DFT results

| compound | space group | case | functional | remark | result |
|---|---|---|---|---|---|
| SrSnSeTe | Pmm2 | - | TASK | - | calculated max. energy gap near E_F 1.004 eV; calculated occupied-unoccupied gap 1.004 eV |
| RbKBrI | P4/mmm | - | MACE-MPA-0 (machine-learned potential) | - | atomic volume 45 A^3/atom |
| SrCaYO3 | C2/m | - | MACE-MPA-0 (machine-learned potential) | - | atomic volume 16 A^3/atom |
| PdAuSb2 | - | (10-10)-cut slab, about 15 Å thick, with Sn for the outermost Sb | DFT-PBEsol | - | mean NN distance 2.726 angstrom; distance between the outermost atomic planes 13.03 angstrom; nearest-neighbour distance from a substitution site to the rest of the slab 2.716 angstrom |
| Mo2SSeTe2 | C2/m | two-dimensional structure, 1 layer | DFT (LDA) | - | calculated E_g^dir 1.431 eV |
| NaLiO2 (11-20) | P6_3/mmc | 6.6 Å film | WC | doubtful: it includes the strain energy of another functional's geometry | surface energy γ 0.8 J/m2 |
| Sr2PdAuIn4 | Amm2 | (010) surface, 11.4 Å film | HSEsol | - | calculated band gap 0.0 eV |
| InSbS4 | P2/m | - | rev-vdW-DF2 | - | atomic volume 23 A^3/atom |